Calculated properties

- CoFe6Mn (#139): MEAM (force field) energy difference ΔE with respect to the P4/mmm arrangement having 0% dissimilar-atom pairs -1.383 meV/atom